Computed values

| crystal | symmetry | theory | interband ε2 (0.5 eV) | interband ε2 (0.75 eV) | interband ε2 (1 eV) | interband ε2 (1.25 eV) | interband ε2 (1.5 eV) | interband ε2 (2 eV) |
|---|---|---|---|---|---|---|---|---|
| GdPtP | P6̄m2 | r2SCAN | 14 | 20 | 12 | 8.7 | 13 | 16 |